compound & case & method & remark & mean formation energy per adsorbate (13.8 per nm², against CH4(g) and H2(g)) [eV] & mean formation energy per adsorbate (17.2 per nm², against CH4(g) and H2(g)) [eV] \\
\hline
an adlayer of atomic C on Rh(100) & 1.16 nm² cell & rev-vdW-DF2 & the surface itself rearranges; the thin slab's top layer has slid & 1.41 & 1.56 \\